the gas-phase dissociative electron attachment e⁻ + FeCp(CO)2 → Fe(CO)2 + Cp⁻ was studied in B2GP-PLYP-D3(BJ)//ωB97X-D3(BJ) (remark: not checked against measurements; spin-contaminated), where its thermodynamic threshold (T = 0 K) equals 2.16 eV.

Within DFT (PBEsol), P42/nmc tetragonal ZrO2, Ca on 3.12% of cation sites, compensating O vacancies on 1.56% of O sites (unstressed, disorder represented by a single Zr31CaO63 quasirandom cell) (remark: not checked against measurements) is found to have a calculated bandgap energy (counting any defect levels) of 3.9 eV.